Computed values

compound, symmetry, system, method, mean surface energy γ [J/m2], mean direction-averaged surface stress (tensile positive) [N/m]
DyCu4Ag, F-43m, "(100) face, terminated by 2 Cu over Dy and, on the other side, terminated by Ag over 2 Cu", r²SCAN, 1.53, 0.9
Ag3PdF8, R-3m, "(01-12) face, terminated by F over 2 Ag and, on the other side, terminated by F over 2 F", r²SCAN, 0.49, 0.8
EuRh2, Fd-3m, "(111) face, terminated by Rh over Eu and, on the other side, terminated by Eu over 3 Rh", r²SCAN, 1.53, 2.5
YV2Al20, Fd-3m, "(100) face, terminated by 4 Al over Al and, on the other side, terminated by 2 Al over YAl4", r²SCAN, 1.19, 2.6